First-principles data

CH3CH(CH3)OH(ads) → CH3CH(CH2)OH(ads) + H(ads) on the Rh(111) surface | rev-vdW-DF2 | length of the breaking C-H bond in the transition state 1.49 Å | imaginary frequency of the transition state (magnitude, rigid slab) 909 cm⁻¹ | q_ads(TS), net Bader charge 0.02 e | zero-point energy contribution to the forward activation barrier -0.14 eV
CH3NCH2(ads) → CH2NCH2(ads) + H(ads) on the Ir(111) surface | rev-vdW-DF2 | length of the breaking C-H bond in the transition state 1.50 Å | imaginary frequency of the transition state (magnitude, rigid slab) 709 cm⁻¹ | q_ads(TS), net Bader charge -0.16 e | zero-point energy contribution to the forward activation barrier -0.16 eV
the reaction cyclo[C(CHC)CHCHCHCHCH]* + O* → cyclo[C(CC)CHCHCHCHCH]* + OH* on Mo(111) | rev-vdW-DF2 | length of the breaking C-H bond in the transition state 1.52 Å | d(H–O) at the transition state for the incipient bond 1.29 Å | imaginary frequency of the transition state (magnitude, rigid slab) 1620 cm⁻¹ | q_ads(TS), net Bader charge -2.85 e | zero-point energy contribution to the forward activation barrier -0.23 eV
the reaction CH3CHI* → CH2CHI* + H* on Ru(0001) | rev-vdW-DF2 (remark: a reactant or product has no intact minimum; further bonds break past the saddle) | length of the breaking C-H bond in the transition state 1.43 Å | imaginary frequency of the transition state (magnitude, rigid slab) 661 cm⁻¹ | q_ads(TS), net Bader charge 0.03 e | zero-point energy contribution to the forward activation barrier -0.02 eV
elementary step CCHC* + * → CCC* + H* on Al3Ta(110) with Al termination | rev-vdW-DF2 | length of the breaking C-H bond in the transition state 1.71 Å | imaginary frequency of the transition state (magnitude, rigid slab) 1136 cm⁻¹ | zero-point energy contribution to the forward activation barrier -0.17 eV
CH3N(C)CH2CN(CH3)CH3(ads) → CH3N(C)CH2CN(CH2)CH3(ads) + H(ads) on the Ni(111) surface | rev-vdW-DF2 | length of the breaking C-H bond in the transition state 1.47 Å | imaginary frequency of the transition state (magnitude, rigid slab) 945 cm⁻¹ | q_ads(TS), net Bader charge -0.59 e | zero-point energy contribution to the forward activation barrier -0.18 eV
reaction Ni(iPr-amd)2* → Ni(CH3CH(CH2)NC(CH3)NCH(CH3)CH3)(iPr-amd)* + H* on Al/Ni-terminated NiAl(110) precovered with 7.3 CH3 per nm², 1.64 nm² cell, iPr-amd: N,N'-diisopropylacetamidinate | rev-vdW-DF2 | length of the breaking C-H bond in the transition state 1.69 Å | imaginary frequency of the transition state (magnitude, rigid slab) 916 cm⁻¹ | q_ads(TS), net Bader charge -0.20 e | zero-point energy contribution to the forward activation barrier -0.18 eV
conversion of adsorbed CH3C(CH3)NC(CH3)NC(CH2)CH2 and adsorbed oxygen into adsorbed CH3C(CH2)NC(CH3)NC(CH2)CH2 and adsorbed OH on Cu(111) | rev-vdW-DF2 | length of the breaking C-H bond in the transition state 1.25 Å | d(H–O) at the transition state for the incipient bond 1.40 Å | imaginary frequency of the transition state (magnitude, rigid slab) 707 cm⁻¹ | q_ads(TS), net Bader charge -1.25 e | zero-point energy contribution to the forward activation barrier -0.12 eV
the reaction CH2C* → CHC* + H* on Si-terminated NbSi2(10-12) | rev-vdW-DF2 | length of the breaking C-H bond in the transition state 1.48 Å | imaginary frequency of the transition state (magnitude, rigid slab) 843 cm⁻¹ | q_ads(TS), net Bader charge -2.37 e | zero-point energy contribution to the forward activation barrier -0.14 eV
CH3N(CH3)CH2CH2NCH3(a) → CH3N(CH3)CH2CHNCH3(a) + H(a) on NiSi(111)-Ni/Si | rev-vdW-DF2 | length of the breaking C-H bond in the transition state 1.67 Å | imaginary frequency of the transition state (magnitude, rigid slab) 849 cm⁻¹ | q_ads(TS), net Bader charge -0.90 e | zero-point energy contribution to the forward activation barrier -0.17 eV
the reaction CH3NCH* → CH2NCH* + H* on Si-terminated IrSi(011) (axes b < a < c) | rev-vdW-DF2 | length of the breaking C-H bond in the transition state 1.66 Å | imaginary frequency of the transition state (magnitude, rigid slab) 590 cm⁻¹ | q_ads(TS), net Bader charge -0.69 e | zero-point energy contribution to the forward activation barrier -0.19 eV
reaction CH* → C* + H* on Si-terminated PtSi(011) (axes b < a < c) | rev-vdW-DF2 (remark: the surface itself rearranges) | length of the breaking C-H bond in the transition state 1.95 Å | imaginary frequency of the transition state (magnitude, rigid slab) 529 cm⁻¹ | q_ads(TS), net Bader charge -1.59 e | zero-point energy contribution to the forward activation barrier -0.16 eV
elementary step CH3C(CH)CH3* + * → CH3C(C)CH3* + H* on Al3Ti(110) with Al termination | rev-vdW-DF2 | length of the breaking C-H bond in the transition state 1.66 Å | imaginary frequency of the transition state (magnitude, rigid slab) 724 cm⁻¹ | q_ads(TS), net Bader charge -2.00 e | zero-point energy contribution to the forward activation barrier -0.16 eV
elementary step CH3CH2CH2* + * → CH3CHCH2* + H* on RuAl(100) with Al termination | rev-vdW-DF2 | length of the breaking C-H bond in the transition state 2.02 Å | imaginary frequency of the transition state (magnitude, rigid slab) 243 cm⁻¹ | q_ads(TS), net Bader charge -0.88 e | zero-point energy contribution to the forward activation barrier -0.14 eV
the reaction CH3C* → CH2C* + H* on Mo/N-terminated β-Mo2N(001) | rev-vdW-DF2 | length of the breaking C-H bond in the transition state 1.71 Å | imaginary frequency of the transition state (magnitude, rigid slab) 745 cm⁻¹ | q_ads(TS), net Bader charge -1.11 e | zero-point energy contribution to the forward activation barrier -0.11 eV
dissociation of CHC* into C2* and H* on Si-terminated hexagonal MoSi2(10-11) | rev-vdW-DF2 (remark: the barrier may be too low, as DFT didn't follow the whole path) | length of the breaking C-H bond in the transition state 1.75 Å | imaginary frequency of the transition state (magnitude, rigid slab) 876 cm⁻¹ | q_ads(TS), net Bader charge -2.42 e | zero-point energy contribution to the forward activation barrier -0.21 eV
the reaction CH3CH(CH2)CH3* → CH3CH(CH)CH3* + H* on Al-terminated γ-TiAl(110) | rev-vdW-DF2 | length of the breaking C-H bond in the transition state 1.52 Å | imaginary frequency of the transition state (magnitude, rigid slab) 1031 cm⁻¹ | q_ads(TS), net Bader charge -1.50 e | zero-point energy contribution to the forward activation barrier -0.20 eV
CH3NH(a) → CH2NH(a) + H(a) on CoSi(100)-Co/Si | rev-vdW-DF2 | length of the breaking C-H bond in the transition state 1.69 Å | imaginary frequency of the transition state (magnitude, rigid slab) 684 cm⁻¹ | q_ads(TS), net Bader charge -0.57 e | zero-point energy contribution to the forward activation barrier -0.14 eV